compound & case & functional & remark & Mo 3d5/2 binding energy shift with respect to Mo bound to 2 O and 2 Cl atoms in gaseous MoO$_2$Cl$_2$ [eV] \\
\hline
clean silicon (111) surface with its 2×2 adatom–rest-atom reconstruction & Mo atom (in ClMoO2; bonded to 2 O and Cl, and to Si of the surface) of reacted MoO2Cl2 (split into ClMoO2 (on Si) and Cl (on Si)), at a coverage of 0.65/nm² & HSE06 ΔSCF on r2SCAN+rVV10 geometries & not checked against measurements; the real surface's full reconstruction is left out; other products may be lower; less sure, as electrons probably drifted into a level that the hole pulls down; about the mean of a spin-split line; less sure for a transition metal in a compound & -6.27 \\